First-principles data

Task: estimate the HSE06 on r2SCAN geometries result for an In atom (bonded to 6 O; 3.34 Å from the defect) at an O vacancy with two H 4.1 and 4.2 Å away (charge 0; as two H on metals; the missing O was bonded to 4 In; the metals nearest to the vacant site are In at 2.3 Å, In at 2.6 Å, In at 2.6 Å, In at 2.8 Å and Zn at 3.0 Å) in amorphous oxide of In and Zn in the atomic ratio 1:2 (remark: such values missed their lab check, which had only other elements; a learned potential made the glass; the sign means little, as η is near 1).
Answer: quadrupole coupling constant C_Q of ¹¹⁵In 211 MHz

Q: What does HSE06 give for a pair made of a tin-for-gallium substitution and an iron-for-gallium substitution (SnGa–FeGa) in wurtzite GaN (total magnetization (μB): 5 for q = +1, 4 for q = 0, metastable minimum for q = 0) (remark: such barriers missed their lab check, and real ones can be far lower)?
A: The height of the crossing point above the initial-state minimum in the configuration coordinate diagram, electron capture at q = +1 is 0.10 eV, the nonradiative electron capture barrier in the Marcus approximation, charge state +1 before capture is 0.08 eV, the Eb,p (classical, CC diagram, q = 0 before capture) is 1.31 eV and the non-radiative hole-capture barrier by Marcus theory, starting from charge state 0 is 1.36 eV.

Task: estimate the DD-PBE0 on HSE06 geometries result for a pair made of a nitrogen-for-oxygen substitution and a carbon-for-oxygen substitution (NO–CO) in HfO2 (No. 29) (charge 0, spin 1/2, on the O site with 4 Hf at a mean 2.18 Å and the O site with 4 Hf at a mean 2.18 Å, about C1 symmetry, nucleus: Hf with 6 O at 2.02 to 2.22 Å and 1 N at 2.41 Å, 3.62 Å from the atom with the most spin) (remark: the electron may be partly the host's own).
Answer: atomic spin population (Voronoi partitioning) 0.024 electrons

Q: What does r2SCAN+rVV10 give for the band of the symmetric C-H stretch of CH3 bonded to Si (2 modes per cell) at the reacting site after the step O-H* + SiMe3(NEt2) → O-SiMe2(NEt2)* + CH4 on low-cristobalite SiO2(101) (single-silanol coverage: 4.9 nm⁻²) (simulation cell of 1.6 nm²) (remark: such values missed their lab check in r2SCAN+rVV10; the product may have lower forms)?
A: The intensity-weighted band center in the harmonic approximation is 3018 cm⁻¹, the ν_anh (Morse estimate) is 2892 cm⁻¹ and the harmonic wavenumber after deuteration (H → D) is 2168 cm⁻¹.

Task: estimate the GGA-PBEsol result for the band of the scissor of NH2 bonded to Hf and Si (3 modes per cell) at the reacting site before the step N-HfCl3* + N2H4 → N-HfCl2(NHNH2)* + HCl (earlier: HfCl4 binds at N-H and loses Cl as HCl) on β-Si3N4(0001) covered with NH2 (6.0 nm⁻²) and NH (6.0 nm⁻²) (simulation cell of 1.5 nm²) (remark: such values missed their lab check in r2SCAN+rVV10).
Answer: intensity-weighted band center in the harmonic approximation 1494 cm⁻¹

Task: estimate the r2SCAN+rVV10 result for F-covered Rh(100) at a coverage of 0.9 F atoms/nm², starting from the clean surface (cell area 1.15 nm²) (remark: its electronic state is in doubt).
Answer: mean QTAIM (Bader) atomic charge in the starting surface, surface Rh subsequently bonded to 1 added F -0.04 e, post-modification mean Bader charge of surface Rh bound to 1 added F 0.21 e, mean Rh–Rh back-bond length before modification, for back bonds that stay intact, surface Rh bonded to 1 of the added F 2.650 Å and mean bond distance from surface Rh carrying 1 added F to its back-bonded Rh neighbors, intact bonds, after modification 2.685 Å

Task: estimate the rev-vdW-DF2 result for an ordered monolayer of the phosphonic acid C6H7O3P (R-PO(OH)2 → RPO3H* + ½ H2, R = phenyl) on bare Ta(110) (3.72 molecules per nm², 2 per cell) (remark: this kind of calculation missed its lab check; such tilts were far too large; a ring has leant over, and binds through its carbons).
Answer: mean tilt angle θ of the tails relative to the surface normal 71 °

Q: What does DD-r2SCAN give for a germanium-for-titanium substitution (GeTi) in anatase (TiO2) (total spin moment of 1 μB in the +1 charge state and 0 μB in the 0 charge state) (remark: from an extrapolated curve; such values missed their lab check)?
A: The relaxation energy in charge state +1, from the equilibrium geometry of charge state 0 is 1.12 eV and the Huang–Rhys factor on the q = +1 potential energy surface, starting from the q = 0 structure is 25.

Q: What does optB88-vdW on rev-vdW-DF2 geometries give for an ordered monolayer of the sulfonic acid C10H5F17O3S (R-SO3H → RSO3* + H*, R = 1H,1H,2H,2H-perfluorodecyl, H* on a surface anion) on uncoated rutile-phase SnO2(110) (remark: not checked against measurements; sensitive to the slab's thickness; a small difference, which magnifies errors)?
A: The ΔE_rxn per additional molecule for a coverage change from 1.86 to 2.33 nm⁻² (exothermic if negative) is -4.5 eV and the ΔE_rxn per additional molecule for a coverage change from 2.33 to 3.11 nm⁻² (exothermic if negative) is -2.1 eV.

Q: What does r2SCAN+rVV10 give for the added Ni atom (originally bonded to 3 Ni) carrying 2 Cl and 1 CO on Ni(111) slab with an adatom (cell area 1.30 nm²) (remark: a state may be metastable)?
A: The Bader charge of the Ni atom is 0.55 e, the total ligand charge by Bader partitioning is -1.72 e, the Ni atom outward displacement is 0.07 Å, the shortest surface bond of the Ni atom is 2.26 Å and the remaining back-bond count of the Ni atom to the surface is 3.

Task: estimate the optB88-vdW//rev-vdW-DF2 result for Al(C2H5)Cl2 adsorbed on Al/Cu-terminated θ-CuAl2(101) (remark: the same calculation in rev-vdW-DF2 missed its lab check).
Answer: E_ads (negative if bound) -1.54 eV and formation energy w.r.t. Al(s) + CH4(g) + HCl(g) + H2(g) -2.55 eV

Q: What does r2SCAN+rVV10 give for the reaction O-H* + TiCl4 → O-TiCl3* + HCl (first ligand exchange) on chlorinated α-Al2O3(0001) with 5.1 terminal Cl and 5.1 bridging OH per nm² (simulation cell of area 1.37 nm²)?
A: The final length of the Ti-O bond formed in the reaction is 2.01 Å.

Task: estimate the RPBE at r2SCAN's lattice result for a pair made of a carbon-for-oxygen substitution and a beryllium-for-gallium substitution (CO–BeGa) in beta-Ga2O3 (No. 12) (charge +1, at a 4-fold site of Ga, 4-fold site of Ga and a 3-fold site of O, C1 symmetry, local vibrational mode: the 2nd highest of 3, shared by the defect's Be and C) (remark: its lab check passed, but had no case like this).
Answer: harmonic vibrational wavenumber 1083 cm⁻¹

Q: What does ωB97X-D3(BJ) give for the transition state of the gas-phase protolysis MoOCl3 + CH3CH(CH3)OH → MoO(CH3CH(CH3)O)Cl2 + HCl (doublet path)?
A: The breaking molybdenum–chlorine bond distance is 2.63 Å, the MBO(Mo–Cl) for the breaking bond is 0.47, the breaking hydrogen–oxygen bond distance is 1.54 Å, the MBO(H–O) for the breaking bond is 0.13, the distance between the Mo and O atoms of the bond being made is 1.93 Å and the MBO of the forming Mo–O bond is 0.73.

Task: estimate the HSE06 on r2SCAN geometries result for an O atom (bonded to 1 In, 2 Ga and 1 Zn at 1.81 to 2.42 Å) in amorphous InGaZnO_x (In/Ga/Zn molar ratio 1/4/1) (pristine, quenched model 6) (remark: such values missed their lab check; a learned potential made the glass).
Answer: ¹⁷O C_Q 4.23 MHz

Q: What does r2SCAN+rVV10 give for SiCl2 adsorbed on Si(111)-(1×1)-H with monolayer H termination of the top Si atoms (not dissociated, surface concentration 0.87E14 cm-2)?
A: The E_def(surface) is 0.06 eV, the ΔE_def of the adsorbate is 0.01 eV, the adsorbate-surface interaction energy relative to the deformed fragments is -0.47 eV, the non-local van der Waals contribution to the adsorption energy is -0.21 eV, the change in vibrational zero-point energy (ZPE) due to adsorption is 0.02 eV and the maximum adsorbate vibrational wavenumber (harmonic approximation) is 472 cm⁻¹.